2L WSe$_{2}$ (3R, AbA/BcB), at -4% biaxial strain, sites lettered from the bottom, anions in capitals by HSE06 on r²SCAN+rVV10 geometries (remark: not checked against measurements) -> VBM at K relative to the vacuum level above -5.354 eV, layer-projected weight of the valence band maximum (VBM) on layer 1 from the bottom 0.00 %, layer-projected weight of the valence band maximum (VBM) on layer 2 from the bottom 100 %, E$_{CBM}$ at wave vector 0.53 × ΓK w.r.t. the vacuum above the top surface -3.562 eV, contribution of layer 1 from the bottom to the conduction band minimum 55 %, contribution of layer 2 from the bottom to the conduction band minimum 45 %
5-layer stack of MoS2 in AbA CaC BcB CaC AcA stacking, sites lettered from the bottom, anions in capitals by HSE06 on r²SCAN+rVV10 geometries (remark: not checked against measurements) -> valence band maximum at the Γ point with respect to the top-surface vacuum level -5.768 eV, layer-projected weight of the valence band maximum (VBM) on layer 1 from the bottom 9 %, layer-projected weight of the valence band maximum (VBM) on layer 2 from the bottom 31 %, layer-projected weight of the valence band maximum (VBM) on layer 3 from the bottom 33 %, layer-projected weight of the valence band maximum (VBM) on layer 4 from the bottom 22 %, layer-projected weight of the valence band maximum (VBM) on layer 5 from the bottom 4 %
bilayer of α-In2Se3 (fourfold side down) in AbBcA BcCaB stacking, sites lettered from the bottom, anions in capitals by rev-vdW-DF2 with spin-orbit coupling (remark: not checked against measurements; rough, as the gap is nearly or fully closed; a layer's own planes slip at some shifts, so it may keep its form only by symmetry) -> valence band maximum at 0.30 of the way from Γ to M relative to the upper vacuum level -6.457 eV, layer-projected weight of the valence band maximum (VBM) on layer 1 from the bottom 0.00 %, layer-projected weight of the valence band maximum (VBM) on layer 2 from the bottom 100 %, E$_{CBM}$ at wave vector 0.04 × ΓK w.r.t. the vacuum above the top surface -6.439 eV, contribution of layer 1 from the bottom to the conduction band minimum 3 %, contribution of layer 2 from the bottom to the conduction band minimum 97 %
4-layer stack of BN in Ab Ca Ab Bc stacking, sites lettered from the bottom, anions in capitals by optB86b-vdW (remark: not checked against measurements) -> valence-band maximum (VBM) vs. vacuum above the slab -5.769 eV, conduction band edge with respect to the vacuum level above the slab -1.527 eV